DFT results

Within r2SCAN meta-GGA, a Zn atom (bonded to 4 O; 3.37 Å from the defect) at an O vacancy (charge +2; the missing O was bonded to 3 Ga; nearest metals Ga at 2.5 Å, Ga at 3.3 Å, Zn at 3.3 Å, Zn at 3.4 Å and Ga at 3.5 Å) in amorphous Ga-Zn mixed oxide with a molar Ga-to-Zn ratio of 2:1 (remark: such values missed their lab check; a learned potential made the glass; includes a lasting rearrangement of the glass; the sign means little, as η is near 1) is found to have an electric quadrupole interaction constant C_Q(⁶⁷Zn) of -15.2 MHz and a quadrupolar asymmetry of 0.90.

A Zn atom (bonded to 5 O; 3.90 Å from the defect) at an O vacancy with one H 3.6 Å away (charge -1; as H on metal; the missing O was bonded to 2 In and 1 Zn; the metals nearest to the vacant site are In at 1.6 Å, In at 2.1 Å, In at 2.2 Å, Zn at 2.6 Å and Zn at 3.1 Å) in amorphous indium gallium zinc oxide with an atomic ratio of In:Ga:Zn = 3:1:1 was studied in LAK on r²SCAN geometries (remark: such values missed their lab check; a learned potential made the glass; it may ionize in a larger cell; metals trap two of the electrons, and in HSE06 such forms are almost never as stable as charge +1), where its electric quadrupole interaction constant C_Q(⁶⁷Zn) equals 25.0 MHz.